First-principles data

formula & space group & system & functional & workfunction [eV] \\
\hline
Sc$_5$SiS$_5$(010) & C2/m & terminated by Sc$_5$SiS$_5$ over Sc$_5$SiS$_5$ & r2SCAN & 3.80 \\
Ca$_3$TaO$_6$(21$\bar{3}$1) & R$\bar{3}$ & terminated by a half-occupied layer of O over O, O, CaO$_2$, 2 Ca, Ta, 2 Ca, CaO$_2$, O, O, 2 O and Ta & r2SCAN & 4.76 \\
L21 Ni$_2$ZnGe(100) & - & terminated by 2 Ni over ZnGe & r2SCAN & 4.70 \\
Hf2Al & I4/mcm & (100) surface, ending in Hf over Al & r2SCAN & 3.24 \\
DyCuSi & P63/mmc & (0001) surface, ending in half a plane of Dy over CuSi & r2SCAN & 2.07 \\
B2 WMo(111) & Pm$\bar{3}$m & terminated by Mo over W & r2SCAN & 4.07 \\
CuIrO$_4$(100) & Cmmm & terminated by O over CuIrO$_2$ & r2SCAN & 6.80 \\
Cu3Au-type TiZn$_3$(100) & - & terminated by TiZn over 2 Zn & r2SCAN & 4.07 \\